Calculated properties

Bi1 Co2 K1 O6 (#149); r²SCAN; computed smallest direct gap 1.95 eV